Calculations on an unsupported (110) slab of rutile TiO2 (space group P42/mnm) containing 4 cation layers (pristine surfaces, ε_biaxial = +2%) with r²SCAN+rVV10 (remark: not checked against measurements; these methods wrongly put other TiO2 phases below rutile) yield an energy relative to the bulk rutile (P42/mnm) phase without strain of 310.2 meV per cation and an energy of the equally strained crystal that it was cut from relative to the bulk rutile (P42/mnm) phase without strain of 48.1 meV per cation.